Simulation summary

## TaW3 in Fm-3m
r²SCAN results
ΔEf: -0.09 eV per atom